| formula | symmetry | system | theory | remark | shortest Pt–Te bond length, q = 0 [Å] | displacement of Pt from the lattice site in charge state 0 [Å] | shortest Pt–Te bond length, q = -2 [Å] | displacement of Pt from the lattice site in charge state -2 [Å] |
|---|---|---|---|---|---|---|---|---|
| alpha-GeTe | R3m | Pt on Ge's site | hybrid DFT (HSE06) | this charge state isn't settled | 2.68 | 0.20 | 2.63 | 1.97 |